{"compound": "saddle point for the gas-phase Ga(C₂H₅)₃ + Si₂H₆ → Ga(C₂H₅)₂(SiH₃) + SiH₃CH₂CH₃ silylation reaction", "system": "on the S = 0 spin surface", "method": "ωB97X-D3(BJ)", "imaginary frequency magnitude [cm^-1]": 235, "Ga–Si bond length (additional bond between the reactants) [Å]": 2.46, "MBO of the extra Ga–Si bond between the two reactants": 0.40, "Hirshfeld charge of the first reactant fragment [e]": 0.03}
{"compound": "Mo at the Σ5 [001] symmetric tilt grain boundary with (210) boundary plane in fcc Ir", "system": "taking the place of iridium atoms, 3.03 solute atoms per square nanometre", "method": "LAK + Landauer transport", "remark": "the same calculation in r2SCAN missed its lab check on pure metals' clean boundaries; may not be converged", "change in specific resistance relative to the clean grain boundary [fΩ m²]": 0.208, "RA [fΩ m²]": 0.693, "average reflection probability R [%]": 58.3, "area-normalized Landauer conductance [×10¹⁵ S/m²]": 0.8412}
{"compound": "SiH₂CH₃* on W(110)", "method": "r2SCAN+rVV10//rev-vdW-DF2", "remark": "the same calculation in rev-vdW-DF2 missed its lab check", "ΔEf (vs. CH₄(g), SiH₄(g), H₂(g)) [eV]": -2.58}
{"compound": "t-phase Hf₀.₅Zr₀.₅O₂ (space group P42/nmc) with 6.25 cation% Ca and 6.25 cation% W", "system": "zero external stress, random alloy modelled by one Hf₁₄Zr₁₄Ca₂W₂O₆₄ SQS", "method": "LDA", "remark": "the same calculation in r2SCAN+rVV10 missed its lab check; the tetragonal cell is distorted, and is tetragonal only on average", "average clamped static dielectric constant": 36.1, "lowest principal static dielectric constant at constant strain": 25.3, "intermediate principal value of the clamped static dielectric tensor": 35.8, "highest principal static relative permittivity at constant strain": 47.3}
{"compound": "Al(CH₃)₂ + SiCl₄ abstraction channel of the gas-phase Al(CH₃)₂Cl + SiCl₃ reaction", "method": "ωB97X-D3(BJ)", "ΔS_rxn at 298 K and 1 bar [J/(mol K)]": -26.7, "zero-point vibrational energy contribution to the heat of reaction [kJ mol⁻¹]": -1.0}
{"compound": "gas-phase reaction Si(OCH3)3(CH2CH2CH3) + Si(OH)(OSiH3)3 → Si(OCH3)2(CH2CH2CH3)(OSi(OSiH3)3) + CH3OH", "system": "second reactant: a molecular model of a lone silanol; surface modeled: silica", "method": "PBE0-D3(BJ)//ωB97X-D3(BJ)", "remark": "not checked against measurements", "ΔHr(T = 298 K) [kJ mol⁻¹]": -39.6}
{"compound": "atomic O adsorbed on Rh(111)", "method": "rev-vdW-DF2", "remark": "this method missed its lab check", "formation energy relative to H₂O(g) and H₂(g) [eV]": 0.21}
{"compound": "In-Ga-Zn oxide (amorphous, 4:2:3 metal atomic ratio)", "system": "O atom (bonded to 3 In at 2.09 to 2.12 Å), non-defective cell, melt-quench realization 1", "method": "HSE06 on r2SCAN geometries", "remark": "such values missed their lab check; a learned potential made the glass; the sign means little, as η is near 1", "¹⁷O NMR quadrupolar coupling parameter C_Q [MHz]": -4.34}
{"compound": "the reaction Mo(N(CH3)2)* → Mo* + N(CH3)2* on Mo(110)", "method": "harmonic transition-state theory on RPBE//rev-vdW-DF2", "log₁₀ of the forward rate constant kf (s⁻¹) at 200 °C": 7.1, "log₁₀ of the forward rate constant kf (s⁻¹) at 300 °C": 8.1, "log₁₀ of the forward rate constant kf (s⁻¹) at 400 °C": 8.8, "lg(k_rev/s⁻¹) at 300 °C, site-normalised, unit coverages": 7.2}
{"compound": "indium(III) phosphide", "system": "Te at the P position (Te_P), charge state +1, free-carrier scattering neglected, defect concentration 1 × 10²⁰ cm⁻³", "method": "r2SCAN + T-matrix and Boltzmann transport", "remark": "this method missed its lab check on dopants that give free carriers; the defect's scattering is probably a little low", "phonon heat conductivity at a temperature of 200 K [W/mK]": 35.8, "phonon heat conductivity at a temperature of 400 K [W/mK]": 19.9, "phonon heat conductivity at a temperature of 600 K [W/mK]": 13.6}
{"compound": "α-cristobalite SiO₂(101) surface with 4.9 single silanol groups per nm²", "system": "C atom (in C4H9Cl2HfO; bonded to 3 H and C; one of 3 alike) of the adsorbed product of the step O-HfCl3* + tBuOH → O-HfCl2(OtBu)* + HCl (earlier: HfCl4 binds at O-H and loses Cl as HCl), adsorbed at a surface density of 0.61 × 10¹⁴ per cm²", "method": "HSE06 ΔSCF on r2SCAN+rVV10 geometries", "remark": "its lab check passed, but had no case like this; the product may have lower forms", "binding energy Eb of the carbon 1s level with respect to the vacuum level of the surface without adsorbates (calibrated to one measured line) [eV]": 290.11}
{"compound": "gas-phase dissociative ionization e⁻ + SiCl2(OEt) → SiCl2 + OEt⁺ (rearranged) + 2 e⁻", "method": "B2GP-PLYP-D3(BJ)//ωB97X-D3(BJ)", "remark": "not checked against measurements", "Eth (thermochemical, 0 K) [eV]": 9.40}
{"compound": "H-terminated Si(100)-(2×1) (one H per dimer atom)", "system": "band of the rock of CH3 bonded to C (mixed with the C-C stretch of CH2 bonded to C and Si; wag of CH2 bonded to C and Si; the highest in wavenumber of 3 such; one mode per cell) at the reacting site after the step Si-H* + Si(nPr)Cl3 → Si-Si(nPr)Cl2* + HCl, A_cell = 1.2 nm²", "method": "PBEsol", "remark": "not checked against measurements; the product may have lower forms", "out-of-plane IR intensity per cell [km/mol]": 0.0}
{"compound": "amorphous In-Ga-Zn oxide (In:Ga:Zn = 3:1:1)", "system": "In atom (bonded to 5 O; to 6 O without the defect; 2.84 Å from the defect) at interstitial H (charge -1; as a hydroxyl; nearest metals Zn at 2.5 Å, Ga at 2.5 Å, Zn at 2.5 Å, In at 2.6 Å and In at 2.8 Å)", "method": "HSE06 on r2SCAN geometries", "remark": "such values missed their lab check, which had only other elements; a learned potential made the glass; it may ionize in a larger cell; metals trap two of the electrons, and in HSE06 such forms are almost never as stable as charge +1; includes a lasting rearrangement of the glass", "¹¹⁵In NMR quadrupolar coupling parameter C_Q [MHz]": 217}
{"compound": "the gas-phase dissociation SiHI⁻ → SiH⁻ + I", "method": "ωB97M-V//ωB97X-D3(BJ)", "remark": "not checked against measurements", "dissociation energy D_0 [eV]": 3.26}
{"compound": "AlN(10-10), with one OH on each top Al and one H on each top N, after replacing 4.3 OH per nm² by Cl", "system": "reaction OH(surface) + HCl(g) → Cl(surface) + H2O(g), A = 0.93 nm² per surface cell", "method": "r2SCAN+rVV10", "remark": "not checked against measurements; the starting surface has a lower form", "integral reaction energy at this coverage, averaged from zero coverage [eV]": -0.11, "interval-averaged reaction energy (coverage from 2.2/nm² to the current coverage) [eV]": -0.05}
{"compound": "substitutional Cl at the O site in a-InGaZnO with In:Ga:Zn = 5:1:6", "method": "HSE06 (relaxed in HSE06)", "remark": "a learned potential made the glass; not checked against measurements", "standard deviation over sites of the reaction energy for filling the O vacancy from ½Cl₂ (charge 0 when empty, +1 when filled, Fermi level at the CBM) [eV]": 0.51, "standard deviation over sites of the reaction energy for filling the O vacancy from ½Cl₂ (charge +2 when empty, +1 when filled, Fermi level at the CBM) [eV]": 0.28}
{"compound": "FSG dielectric (SiOF) with [F] = 7 at.% (Si₃₆F₈O₆₈)", "system": "one H2 molecule, diffusion bottleneck of a single cell, in an Si11O11 ring, centered 2.19 Å from the closest atom of the guest-free glass, closest contact d(H–O) = 2.29 Å", "method": "transition-state theory on r2SCAN+rVV10", "remark": "not checked against measurements; the glass is a bond-switching model; uncertain by an order of magnitude or more; a real film may be far more permeable", "base-10 logarithm of the gas permeability of that cell in mol/(m·s·Pa) at 25 °C in the dilute limit": -17.3, "base-10 logarithm of the gas permeability of that cell in mol/(m·s·Pa) at 200 °C in the dilute limit": -15.6, "base-10 logarithm of the gas permeability of that cell in mol/(m·s·Pa) at 400 °C in the dilute limit": -14.6, "base-10 logarithm of the gas permeability of that cell in mol/(m·s·Pa) at 900 °C in the dilute limit": -13.6}
{"compound": "beta-Si3N4", "space_group": "P63/m", "system": "Al on Si's site next to interstitial O, in its lowest form at each charge", "method": "r2SCAN", "remark": "the supercell may bias an open shell's anisotropy; not checked against measurements", "lowest principal elastic dipole moment at charge 0 (positive sign: defect expands the lattice) [eV]": 9.3, "intermediate principal elastic dipole component, charge 0 (sign convention: positive = expansive) [eV]": 10.2, "maximum eigenvalue of the elastic dipole tensor Pij for q = 0 (positive = expansive) [eV]": 13.9}
{"compound": "tetragonal (P42/nmc) HfO2 with Gd on 12.5% of the cation sites and compensating vacancies on 3.12% of the O sites", "system": "clamped to the polar phase's (111) plane at +2% biaxial strain, in its own lowest orientation, one quasi-random Hf28Gd4O62 cell", "method": "r2SCAN+rVV10", "remark": "the tetragonal cell is distorted, and is tetragonal only on average", "average effective coordination number of Gd": 7.8, "mean Gd bond length [Å]": 2.383, "average effective coordination number of Hf": 6.5, "mean Hf bond length [Å]": 2.135, "average effective coordination number of O": 3.4, "mean O bond length [Å]": 2.157}
{"compound": "NiI₂ adsorbed on the Ni/Si termination of NiSi(111)", "method": "RPBE//rev-vdW-DF2", "remark": "the same calculation in rev-vdW-DF2 missed its lab check; some starts fell apart, so it may be short-lived", "chemisorption or physisorption energy (negative if bound) [eV]": -2.93, "E_f [reference phases: Ni(s), HI(g), H₂(g)] [eV]": -2.54}
{"compound": "H-terminated Ge(100)-(2×1) (one H per dimer atom)", "system": "band of the N-C stretch of CH3 bonded to N (mixed with the C-C stretch of CH3 bonded to C; skeletal bend at Hf bonded to Ge and three N; the lower in wavenumber of 2 such; 3 modes per cell) at the reacting site after the step Ge-H* + Hf(NEtMe)4 → Ge-Hf(NEtMe)3* + HNEtMe, A_cell = 1.3 nm²", "method": "rev-vdW-DF2", "remark": "not checked against measurements; the product may have lower forms", "out-of-plane IR intensity per cell [km/mol]": 15}
{"compound": "tetragonal P42/nmc phase of ZrO₂ with Gd (6.25% of cation sites) and Si (3.12% of cation sites), charge-balanced by vacancies on 1.56% of the O sublattice", "system": "zero external stress, random alloy modelled by one Zr₂₉Gd₂SiO₆₃ SQS", "method": "r2SCAN", "remark": "the same calculation in r2SCAN+rVV10 missed its lab check", "total energy difference with respect to the polar Pca2_1 polymorph [meV per formula unit]": -28.6}
{"compound": "gaseous SiF2I2", "system": "name: difluorodiiodosilane", "method": "binary-encounter-Bethe (BEB) theory on Hartree-Fock orbitals with an ωB97M-V threshold", "remark": "not checked against measurements", "electron-impact total ionization cross section (TICS) at 100 eV [Å²]": 12.6, "electron-impact total ionization cross section (TICS) at 200 eV [Å²]": 9.84, "electron-impact total ionization cross section (TICS) at 500 eV [Å²]": 5.75, "electron-impact total ionization cross section (TICS) at 1000 eV [Å²]": 3.48}
{"compound": "vitreous Si₄O₅N₂", "system": "reaction Si-N + H2O → Si-OH + H-N of one molecule with one Si-N bond, for one typical Si–N bond of length 1.73 Å, Si bound to 2 O and 2 N, departing N bound to 3 Si, Si–N–Si angles of 131° and 131° to this bond", "method": "r2SCAN+rVV10", "remark": "a learned potential made the glass; the attacked bond doesn't fully break", "calculated Γ-point electronic gap of the cell in the reaction's final state [eV]": 4.13}
{"compound": "gas-phase reaction MoO(OiPr)4 → Mo(O)H(OiPr)3 + Me2CO", "method": "ωB97M-V", "transition-state imaginary wavenumber (magnitude) [cm^-1]": 238, "RTS(C-H) for bond breaking [Å]": 1.860, "RTS(Mo-O) for bond breaking [Å]": 2.247, "Mo···H separation in the TS structure for the nascent bond [Å]": 1.745}
{"compound": "Cu in place of one Si atom 4.5 Å below the Si-terminated CoSi2(111) surface", "method": "rev-vdW-DF2", "Cu height above the topmost atoms of the clean surface [Å]": -4.52, "Δr(Cu) relative to the lattice site [Å]": 0.02, "r(Cu–nearest Co) [Å]": 2.35, "r(Cu–nearest Si) [Å]": 2.66, "Cu Bader charge [e]": 0.05, "maximum displacement of the host atoms [Å]": 0.04}
{"compound": "LuB2C", "space_group": "Pbam", "system": "r2SCAN structure, axes c < a < b", "method": "PBEsol", "specific Sharvin conductance, (111) plane [×10¹⁵ S/m²]": 0.455}
{"compound": "an isolated pair of neutral S and Ir atoms", "system": "lowest electronic state found, the interaction energy over the bare nuclei's repulsion", "method": "scalar-relativistic r2SCAN", "remark": "not checked against measurements; lacks spin-orbit coupling, which matters here", "screening function at r = 1 Å": 0.00698, "screening function at r = 1.1 Å": 0.00467, "screening function at r = 1.2 Å": 0.00302, "screening function at r = 1.3 Å": 0.00187, "screening function at r = 1.4 Å": 0.00105, "screening function at r = 1.5 Å": 0.000477}
{"compound": "PdBr + Br⁻ channel of DEA to gaseous PdBr₂", "method": "PBE0-D3(BJ)//ωB97X-D3(BJ)", "remark": "not checked against measurements", "Eth (thermochemical, 0 K) [eV]": -1.41}
{"compound": "zinc-blende GeSi", "space_group": "F-43m", "system": "interstitial Cu, with the pure elements as reservoirs", "method": "r2SCAN with HSE06 band edges", "remark": "a lower state may be missing; not checked against measurements", "formation energy with the Fermi level at midgap [eV]": 1.76, "lowest-formation-energy charge state at midgap [e]": 1}
{"compound": "Pca2₁ HfO₂ with 12.5% Ce on the cation sites", "system": "fully relaxed, one Hf₂₈Ce₄O₆₄ SQS, uniform shift-across (SA) switching path through Pbcm, O passing through the cation planes", "method": "HSE06 on r2SCAN+rVV10 geometries", "remark": "not checked against measurements", "energy barrier to polarisation reversal, ΔEb [meV per formula unit]": 191.3}